Calculated properties

Compound, Case, Theory, Remark, Energy of the molecule beside the bond before it reacts (relative to the free gas and the empty glass) [eV]
Si32C16O48H32 supercell representing OSG (SiCOH) with one CH2 bridge per three oxygen bridges, "reaction Si-C + H2S → Si-SH + H-C of one molecule with one Si-C bond, at one 1.87 Å bond picked for a low transition state, with the attacked Si bonded to 2 O and 2 C, and the leaving C to 2 H and 2 Si at angles of 109°, 110° and 111° to the bond", r2SCAN on r2SCAN+rVV10 geometries, not checked against measurements; the glass is a bond-switching model, -0.30